NbMoTe4, sheet by DFT-LDA => workfunction 5.23 eV
ordered Hf₁.₅Zr₀.₅CN (C2/m) by GGA-PBE => d_min(Zr–first shell) 2.329 Å, longest Zr–X distance (X = first-shell neighbor) 2.331 Å
Cs2KSbI6 (Fm-3m) by GGA-PBE => calculated energy band gap 2.36 eV
ScGaO₃ (R3m) by RPBE => lowest optical phonon frequency at Γ (imaginary shown as negative) 90.04 1/cm
ordered ZrGe₀.₅Si₀.₅O₄ (I4̄), -2% uniaxial strain along [100] by rigid-ion Morse (force field) => V/N 10.2 Å3/atom
Ag₅SbS₄ (Cmc2₁) by HSE06@PBE => calculated energy band gap 1.29 eV; vs experiment: band gap 1.6 eV (stephanite)
RuWO₄ (Cmmm) by r²SCAN => V/N 10.9 Å3/atom
ordered Ga₀.₇₅In₀.₂₅Sb (P4̄3m) by rSCAN => V/N 30.3 Å3/atom
BAl5N5P (P3m1) by PET-OMAD-S (machine-learned potential) => bulk modulus K 179 GPa
PtNiTe2 (P-3m1), +1.5% uniaxial strain along [1-100], other dimensions held by PET-OMat-S (machine-learned potential) => E_strain 1.957 meV/atom, uniaxial stress (tension positive) 2.004 GPa
ordered GeS₀.₂₅Se₁.₇₅ (C2) by r²SCAN => harmonic average of the effective mass of holes over crystal directions 0.535 m₀
ZnFe₂LiAs₂ (P4mm), +2% uniaxial strain along [001] by SCAN => DOS near E_F (about ±0.2 eV) 0.520 states/eV per atom
SnTi₂Pb₃O₉ (P4/mmm), at 3 GPa by GGA-PBEsol => V/N 12.4 Å3/atom
As3Sb (Pm), at 2 GPa by GGA-PBEsol => length of lattice vector a 4.078 Å, b 3.893 Å, cell parameter along the c axis 5.664 Å, mass density 6.412 g/cm³, average distance from each atom to its closest neighbor 2.571 Å, d_min(As–first shell) 2.515 Å
SnCsCl₂Br perovskite (P4/mmm), +2% biaxial strain in the (001) plane by r²SCAN => E_strain 4.912 meV/atom, mean biaxial stress (tension positive) 1.133 GPa
AlSb (P4/mmm), on the lattice of SnSb by LAK => DOS near E_F (about ±0.2 eV) 0.491 states/eV per atom